At the DFT-PBEsol level, a Zr substitutional on Hf (Zr_{Hf}) (site 2 of 3) in Al2W3Hf3C4 (No. 156) (1/12 substitution) (remark: doubtful: the cells may differ in a second way, such as a distortion that only some of them made, so their differences needn't come from the stated change) shows a density of states within about 0.4 eV of the Fermi level of 0.369 states/eV per atom.
At the r2SCAN+D3(BJ) level, GeAsSe (No. 52) shows a computed band gap of 1.91 eV.
At the PBE+D3(BJ) level, a freestanding sheet of WSTe (No. 164) (3-layer stack) shows a mean distance to the nearest neighbour of 2.524 Å, a height between the outermost atoms of 16.42 Å and a mean spacing of the layers of 6.504 Å.
According to HSE06@PBE, a freestanding sheet of Pb3SnO4 (No. 107) (1-layer) has a computed smallest direct gap of 3.336 eV.
At the revPBE+D3(BJ) level, the (010) surface plane of Bi3Ba2 (No. 71) (11.7 Å thick layer) shows a density of states within about 0.2 eV of the Fermi level of 0.460 states/eV per atom.
According to DFT (LDA), the (001) surface plane of ordered RuGe0.5Si0.5 (No. 4) (4.8 Å thick layer) (remark: doubtful: it includes the strain energy of another functional's geometry) has a surface energy of 2.43 J/m².
At the MACE-MPA-0 (machine-learned potential) level, Ga substituting for Si in NbSiC2 (P63mc) (1 in 8) shows a substitution energy of 1.14 eV.
At the DFT-PBEsol level, a neutral O vacancy defect (Vac_{O}) in MnTiSr2O6 (No. 225) (40-atom simulation cell) (remark: not the ground state) shows a net spin moment of the cell of 12 μB and a largest spin moment on one atom of 3.176 μB.
According to DFT-PBE, ordered TiSi0.5Ge0.5 (No. 12) (remark: without LO-TO splitting) has a highest zone-center phonon of 348 cm⁻¹.
According to PET-OMAD-S (machine-learned potential), Al2GaP3 (No. 44) has a volume of 20.4 Å³ per atom.
According to DFT-PBE, L10 HgPd has a formation energy of -0.17 eV per atom. In the lab, it shows a formation enthalpy of -11.3 kcal/mol, or -0.245 eV/atom.
According to DFT (LDA), ZrOS (P213) (remark: doubtful: it includes the strain energy of another functional's geometry) has a formation energy of -2.85 eV per atom.
At the DFT-PBEsol level, the (11-20) surface plane of ZrMg (No. 166) (7.6 Å thick layer) shows a density of states within about 0.2 eV of the Fermi level of 1.127 states/eV per atom.
According to DFT-PBE, the (100) surface of CoNiAl2 (I4/mmm) (4.1 Å film) has a surface energy of 1.86 J/m².
According to DFT-PBEsol, Sb substituting for Se in Mg2Zn2S3Se (P3m1) (under +1.6% of biaxial strain in the (0001) plane (on the ordered crystal's own axes), 1 in 4) has a lattice constant a of 4.007 Å, a lattice constant c of 12.87 Å, a mean distance from the doped site to its 4 nearest neighbours of 2.572 Å and a change in volume per atom of 1.311 %.
At the DFT-PBE level, a neutral Nb-on-Ta antisite defect (Nb_{Ta}) in ordered Ta0.5Nb0.5Co2 (No. 216) (24-atom simulation cell) shows a density of states within about 0.4 eV of the Fermi level of 1.538 states/eV per atom, a spin polarisation near the Fermi level of -7.02 % and a largest spin moment on one atom of 0.261 μB.